Calculated properties

Q: What does GGA-PBEsol give for V₂Pt₃Zn (P4/mmm, No. 123)?
A: The density of states within about 0.2 eV of the Fermi level is 0.590 states/eV per atom.

Task: estimate the GGA-PBEsol result for FeTi₂Si₂ (Immm, No. 71).
Answer: density of states within about 0.2 eV of the Fermi level 0.720 states/eV per atom

Q: What does r²SCAN+D3(BJ) give for Ta₂SnS₄Se₂ (P3m1, No. 156) (+2.4% biaxial strain in the (0001) plane, other dimensions held)?
A: The density of states within about 0.2 eV of the Fermi level is 0.685 states/eV per atom, the energy relative to the unstrained cell is 16.29 meV/atom and the mean in-plane stress, positive in tension is 4.873 GPa.

Task: estimate the r²SCAN+rVV10 result for CrSbBi (C2/m, No. 12).
Answer: density of states within about 0.2 eV of the Fermi level 0.610 states/eV per atom

Q: What does HSE give for PdAuSn₄ (P4/mmm, No. 123)?
A: The density of states within about 0.2 eV of the Fermi level is 0.309 states/eV per atom.

Task: estimate the DFT-LDA result for RhNi₇ (Fm-3m, No. 225).
Answer: density of states within about 0.2 eV of the Fermi level 1.862 states/eV per atom, spin polarisation near the Fermi level -53.95 % and largest spin moment on one atom 0.741 μB

Q: What does HSE give for Ag₇In (Fm-3m, No. 225)?
A: The density of states within about 0.2 eV of the Fermi level is 0.162 states/eV per atom.

Q: What does r²SCAN give for ZnNi₅ (Cmmm, No. 65) (-1.5% uniaxial strain along [100])?
A: The density of states within about 0.2 eV of the Fermi level is 0.936 states/eV per atom, the spin polarisation near the Fermi level is -60.41 % and the largest spin moment on one atom is 0.553 μB.

Task: estimate the HISS result for ordered TaRuSi₀.₅Ge₀.₅ (Pm, No. 6).
Answer: density of states within about 0.2 eV of the Fermi level 0.405 states/eV per atom

Task: estimate the vdW-DF3-opt2 result for ordered CuVSe₁.₅S₁.₅ (Pm, No. 6).
Answer: density of states within about 0.2 eV of the Fermi level 0.586 states/eV per atom

Q: What does EV93 give for Ni₅Cu (P4/mmm, No. 123)?
A: The density of states within about 0.2 eV of the Fermi level is 1.417 states/eV per atom, the spin polarisation near the Fermi level is -76.52 % and the largest spin moment on one atom is 0.691 μB.

Task: estimate the DFT-LDA result for ZrTe (F-43m).
Answer: density of states within about 0.2 eV of the Fermi level 1.901 states/eV per atom and mean Fermi velocity 2.137 10⁵ m/s

Task: estimate the GGA-PBEsol result for CrNbF6 (P4/mmm) (spins ferromagnetic).
Answer: density of states within about 0.2 eV of the Fermi level 0.386 states/eV per atom, spin polarisation near the Fermi level -18.11 % and largest spin moment on one atom 2.639 μB

Task: estimate the BEEF-vdW result for TiV3Pb2Ge2 (P3m1) (remark: doubtful).
Answer: density of states within about 0.2 eV of the Fermi level 0.744 states/eV per atom, spin polarisation near the Fermi level -4.16 % and largest spin moment on one atom 0.702 μB

Task: estimate the r²SCAN result for Ta₄GaGeC₂ (P-6m2, No. 187) (on the lattice of V4GaGeC2).
Answer: density of states within about 0.2 eV of the Fermi level 0.287 states/eV per atom

Task: estimate the rVV10 result for LaY₄ (Cmmm, No. 65).
Answer: density of states within about 0.2 eV of the Fermi level 1.749 states/eV per atom

Task: estimate the AM05 result for SrAg₃Al₂ (P6/mmm, No. 191) (+3% uniaxial strain along [0001]).
Answer: density of states within about 0.2 eV of the Fermi level 0.450 states/eV per atom and uniaxial stress, positive in tension 3.060 GPa

Q: What does GGA-PBEsol give for V₂GaC (R-3m, No. 166)?
A: The density of states within about 0.2 eV of the Fermi level is 0.606 states/eV per atom and the mean Fermi velocity is 3.201 10⁵ m/s.

Q: What does GGA-PBEsol give for Hf₂Mn (I4/mmm, No. 139) (on the lattice of Ta2Mn)?
A: The density of states within about 0.2 eV of the Fermi level is 1.204 states/eV per atom, the mean Fermi velocity is 2.909 10⁵ m/s, the shear modulus (Hill average) is 62.84 GPa, the Young's modulus (Hill average) is 171.2 GPa, the elastic constant C11 is 352.7 GPa and the elastic constant C12 is 126.3 GPa.

Task: estimate the r²SCAN result for Bi₃Sb₂Se (Immm, No. 71).
Answer: density of states within about 0.2 eV of the Fermi level 0.574 states/eV per atom, shear modulus (Hill average) 15.11 GPa, Young's modulus (Hill average) 41.65 GPa, Poisson's ratio (Hill average) 0.379, longitudinal speed of sound in a polycrystal 3.015 km/s and transverse speed of sound in a polycrystal 1.333 km/s

Q: What does revTPSS give for PdS2 (Pnnm) (+2.4% biaxial strain in the (100) plane)?
A: The density of states within about 0.2 eV of the Fermi level is 0.569 states/eV per atom.

Q: What does r²SCAN+D3(BJ) give for Ag (Im-3m) (+2.4% uniaxial strain along [001])?
A: The density of states within about 0.2 eV of the Fermi level is 0.266 states/eV per atom, the mean Fermi velocity is 14.48 10⁵ m/s and the uniaxial stress, positive in tension is -1.387 GPa.

Q: What does GGA-PBEsol give for W₂Ru₅ (R-3m, No. 166) (-1.2% biaxial strain in the (0001) plane)?
A: The density of states within about 0.2 eV of the Fermi level is 1.088 states/eV per atom, the energy relative to the unstrained cell is 8.499 meV/atom and the mean in-plane stress, positive in tension is -8.376 GPa.

Task: estimate the LAK result for ZrTa₄Mo (Amm2, No. 38).
Answer: density of states within about 0.2 eV of the Fermi level 1.233 states/eV per atom